Computed values

According to r2SCAN, interstitial H in a non-crystalline In-Ga-Zn mixed oxide (In:Ga:Zn = 3:1:2 by moles of metal) (charge +1, as a hydroxyl whose O is bonded to Zn at 1.94 Å, In at 2.13 Å, In at 2.31 Å, with the next O 1.45 Å from H) (remark: a learned potential made the glass; this method's wavenumbers just missed their lab check) has a harmonic O-H stretch wavenumber of 2186 cm-1, a O-H bond length of 1.046 Å and a Bader charge of H of 0.62 e.
According to r2SCAN, interstitial H in a non-crystalline In-Ga-Zn mixed oxide (In:Ga:Zn = 5:1:3 by moles of metal) (charge +1, as a hydroxyl whose O is bonded to In at 2.18 Å, Zn at 2.20 Å, In at 2.25 Å, with the next O 2.0 Å from H) (remark: a learned potential made the glass; this method's wavenumbers just missed their lab check) has a harmonic O-H stretch wavenumber of 3478 cm-1, a O-H bond length of 0.978 Å and a Bader charge of H of 0.58 e.
According to r2SCAN, amorphous gallium zinc oxide (Ga:Zn = 1:1 in atomic ratio) with interstitial hydrogen (charge -1, as a hydroxyl whose O is bonded to Zn at 1.97 Å, Zn at 1.98 Å, Zn at 2.26 Å, with the next O 1.93 Å from H) (remark: a learned potential made the glass; this method's wavenumbers just missed their lab check) has a harmonic O-H stretch wavenumber of 3552 cm-1, a O-H bond length of 0.973 Å and a Bader charge of H of 0.60 e.
According to r2SCAN, interstitial H in amorphous In-Ga-Zn oxide (In:Ga:Zn = 5:1:6) (charge -1, as a hydroxyl whose O is bonded to Zn at 1.96 Å, Zn at 1.97 Å, Zn at 2.43 Å, with the next O 1.63 Å from H) (remark: a learned potential made the glass; this method's wavenumbers just missed their lab check) has a harmonic O-H stretch wavenumber of 3022 cm-1, a O-H bond length of 0.999 Å and a Bader charge of H of 0.61 e.